DFT results

When a (111)-oriented bcc Ta surface (4.7 Å film) is calculated with GGA-PBEsol, the work function is 3.79 eV. Measurements on it find a work function of 4 eV (single crystal, (111) face, linear temperature fit extrapolated to 0 K, thermionic emission).
When the (110) surface of PtPdCo2 (Pmmm) (8.7 Å film) is calculated with WC, the work function is 5.13 eV.
When a (10-10)-oriented trigonal VMoN2 surface (P-3m1) (9.7 Å film) is calculated with LDA, the work function is 4.48 eV.
We ran optB88-vdW on an ultrathin sheet of monoclinic TaMoS4 (Cm) (1 layer) and found that its work function is 6.20 eV.
When a (100) film of BaSi (about 7 Å thick, with Ca for the outermost Ba) is calculated with vdW-DF-cx, the work function is 2.77 eV.
We ran GGA-PBEsol on a (010)-oriented orthorhombic TaNbSb2 surface (Imm2) (9.3 Å film) and found that its work function is 4.61 eV.
When the (11-20) surface of Sc4CdPb (P-6m2) (5.0 Å film) is calculated with GGA-PBEsol, the work function is 3.58 eV.
We ran LDA on a (100)-oriented monoclinic Fe4Co surface (C2/m) (10.4 Å film) (remark: doubtful) and found that its work function is 4.60 eV.
When a (001)-oriented tetragonal Mg2AgCuAs2 surface (P-4m2) (6.6 Å film) is calculated with vdW-DF2, the work function is 3.50 eV.
When the (001) surface of NiWO4 (P2/c) (9.7 Å film) is calculated with LDA, the work function is 6.18 eV.
When a (111) slab of Au (about 12 Å thick, with Fe for the outermost Au) is calculated with GGA-PBEsol, the work function is 4.47 eV.
When a (100)-oriented ZrGa2-type TiAl2 surface (3.9 Å film) is calculated with LDA, the work function is 4.22 eV.